1. PuCrRbO6 [P21]: r2SCAN mean atomic volume 18.7 Å³ per atom
2. Ti2ScS4 [C2/m]: r2SCAN mean atomic volume 18.4 Å³ per atom
3. ZrEr2S5 [Pnma]: r2SCAN mean atomic volume 20.0 Å³ per atom
4. Ni9Ge2S2 [I-4m2]: r2SCAN mean atomic volume 11.9 Å³ per atom
5. RbNaCd2Br6 [R3]: r2SCAN+rVV10 mean atomic volume 30.6 Å³ per atom
6. In2Y5O2 [Imma]: r2SCAN mean atomic volume 23.7 Å³ per atom
7. CrMn2O4 [C2/c]: r2SCAN+U mean atomic volume 11.0 Å³ per atom
8. Rh2Mg2As [P4/mbm]: r2SCAN mean atomic volume 16.6 Å³ per atom
9. V2CrB6 [P6/mmm]: r2SCAN mean atomic volume 7.8 Å³ per atom
10. PuCrTl2S4 [P2/m]: r2SCAN mean atomic volume 24.1 Å³ per atom
11. Sc3SnO [P4/mbm]: r2SCAN mean atomic volume 17.7 Å³ per atom
12. SrZrV2O8 [P-3m1]: r2SCAN mean atomic volume 15.7 Å³ per atom
13. Ni6ScSi6 [P6/mmm]: r2SCAN mean atomic volume 12.0 Å³ per atom
14. GaPd2La2 [P4/mbm]: r2SCAN mean atomic volume 23.7 Å³ per atom
15. Rb3FrH4 [I4/mmm]: r2SCAN+rVV10 mean atomic volume 28.2 Å³ per atom
16. Mn2Fe4Ge2C [Fmmm]: r2SCAN mean atomic volume 12.1 Å³ per atom
17. MgIn2CrF6 [I4/mmm]: r2SCAN+U mean atomic volume 14.2 Å³ per atom
18. Fe5Mn2V [I4/mmm]: r2SCAN mean atomic volume 12.3 Å³ per atom
19. CaIrSi3 [I4mm]: r2SCAN mean atomic volume 17.3 Å³ per atom
20. ZrNiAs [Pnma]: r2SCAN mean atomic volume 15.3 Å³ per atom
21. V2Nb4C3As3 [C2/c]: r2SCAN mean atomic volume 13.6 Å³ per atom
22. NpTl2CsCl8 [P-1]: r2SCAN+rVV10 mean atomic volume 31.6 Å³ per atom
23. RuZnRbCl6 [P312]: r2SCAN+rVV10 mean atomic volume 27.3 Å³ per atom
24. In4Hf3Mg [Pmna]: r2SCAN mean atomic volume 21.5 Å³ per atom
25. CsSbBr4 [P21/c]: r2SCAN+rVV10 mean atomic volume 37.3 Å³ per atom
26. Ga3In2As3S3 [Pmm2]: r2SCAN+rVV10 mean atomic volume 24.5 Å³ per atom
27. AuCs5PoO2 [P4/mmm]: r2SCAN+rVV10 mean atomic volume 38.4 Å³ per atom
28. VNi12Sn3 [P4/mmm]: r2SCAN mean atomic volume 12.1 Å³ per atom
29. C9H4ClNO4 [P21/c]: r2SCAN+rVV10 mean atomic volume 11.2 Å³ per atom
30. PtBa4I3 [P2/c]: r2SCAN+rVV10 mean atomic volume 42.7 Å³ per atom
31. CsKAgF6 [C2]: r2SCAN mean atomic volume 22.6 Å³ per atom
32. Co4ZrSc [F-43m]: r2SCAN mean atomic volume 13.7 Å³ per atom